{"compound": "a P vacancy with added F near the interface of Al2O3 on In-terminated InP(001)", "system": "2.0 Å into the InP from interface 1, the upper cation-terminated (001) face of InP against Al2O3", "method": "r2SCAN", "remark": "one site in one model; one charge is only metastable; includes a wider rearrangement of the stack; the same calculation in HSE06 missed its lab check", "(-1/-2) charge transition level above the VBM of InP [eV]": 1.48}